First-principles data

With r²SCAN, we obtain for an excess Be atom in non-crystalline Ti₄₂C₁₇N₄₁ (relaxed from the largest voids, mean over sites) (remark: a learned potential made the glass) a μ(Be) at the equilibrium site of 0.0 μB and a nearest-neighbour distance from Be at its equilibrium position of 1.66 angstrom.